First-principles data

[TASK] O vacancy with 2 N in place of 2 O beside it near the interface of amorphous HfO2 on monolayer WSe2, 2.0 angstroms inside the HfO2 (amorphous) from interface 1 (remark: one site in one model; shallow levels aren't counted; the defect moves or rebonds away from this site; a nearby site is lower; a lower state of another sort isn't counted; includes a wider rearrangement of the stack): lowest-energy charge state when the Fermi level lies at the monolayer WSe2 valence-band edge = 1 e, equilibrium charge state (E_F at the 1L-WSe2 CBM) = 0.00 e